With PBEsol, we obtain for Pb<sub>2</sub>Sn<sub>2</sub>HgS<sub>5</sub> [Cm] an elastic-constant Debye temperature T<sub>D</sub> of 218.8 K.
With MACE-MPA-0 (machine-learned potential), we obtain for ordered WNi<sub>3</sub>Mg<sub>0.5</sub>Zn<sub>1.5</sub> [I4mm] a Hill shear modulus of 66.34 GPa, a Young's modulus E in the Hill approximation of 173.8 GPa, a Γ-point frequency of the computational cell's topmost phonon branch of 296.4 cm-1, a WNi<sub>3</sub>Zn<sub>2</sub>–WNi<sub>3</sub>Mg<sub>2</sub> mixing energy (P4/mmm endmembers as reference) of -6.392 meV per atom, a Hill-averaged Poisson ratio of 0.310 and a longitudinal wave velocity of the polycrystalline aggregate of 4.862 km s⁻¹.
Calculations on Mg4ZnO5 [I4/mmm] (at 3 GPa) with TASK yield a calculated lowest direct bandgap of 5.777 eV.
With r2SCAN+SOC, we obtain for Cd<sub>4</sub>BiTeSBr [I-4m2] an electronic density of states near the Fermi level (within about 0.2 eV) of 0.271 states/eV per atom.